First-principles data

## SrTiF6 [R-3m, rhombohedral]
SevenNet-0 (machine-learned potential) results
average volume per atom: 13.6 A^3/atom